Computed values

## CdSnSSe (Pmm2, No. 25)
mBJ results
hole mass (harmonic mean over directions): 0.826 m_e